{"compound": "[Ru(C₃H₂O₄)(OH)(H₂O)₃] dissolved in water", "system": "octahedral, doublet, ligand bound by 2 carboxyl O; ligand, in any protonation state: malonate", "method": "B3LYP-D4/C-PCM with no outer waters", "shortest distance from Ru to a coordinated carboxyl O atom [Å]": 1.996, "longest Ru–O(carboxyl) bond length [Å]": 2.043, "d(Ru–OH) [Å]": 1.928, "shortest Ru–O(water) distance [Å]": 2.112, "longest Ru–O(H2O) bond [Å]": 2.143}